DFT results

Formula	Symmetry	System	Theory	Result
Th5GeSe4	Immm, No. 71	-	r2SCAN+rVV10	ΔHf -1.6 eV per atom
Sr8Sb5Te	I-4, No. 82	121Sb Mössbauer spectrum	r2SCAN+rVV10	⟨δ⟩ relative to InSb 1.20 mm/s
Tl2WO4	P-3m1, No. 164	-	r²SCAN	linear pressure coefficient of Eg -118 meV/GPa; calculated V(dE_g/dV) 3.24 eV; calculated change in the smallest direct energy gap per unit volumetric strain 3.16 eV; modulus of hydrostatic compression 27.4 GPa
K2NiF4-type Cs2CdCl4	-	-	r2SCAN+rVV10	5p orbital population per Cs atom (occupied states) 6.0; DOS-weighted average of E − E_VBM over occupied Cs 5p states -6.02 eV; 4d orbital population per Cd atom (occupied states) 10; DOS-weighted average of E − E_VBM over occupied Cd 4d states -6.50 eV; 3p orbital population per Cl atom (occupied states) 5.7; DOS-weighted average of E − E_VBM over occupied Cl 3p states -1.02 eV
SrCaPd4Ge2	P-6m2, No. 187	-	r²SCAN	real part ε1 of the complex permittivity for 633 nm light -4.3; imaginary relative permittivity (2nk) at 633 nm 5.3
Au5InBi	P4/mmm	-	r²SCAN	ΔHf 0.0 eV per atom
RbUGeO5	C2/c	-	r2SCAN+U shifted to the HSE06 gap	refractive index at 589 nm in a direction 15° from the a axis 1.84; index of refraction along b at a wavelength of 589 nm 1.87; refractive index at 589 nm at 11° to the c axis 1.91
Zr4Zn2In5	P2/m, No. 10	-	r²SCAN	reflectance at 450 nm 50 %; reflectance at 550 nm 52 %; reflectance at 633 nm 53 %; reflectance at 650 nm 53 %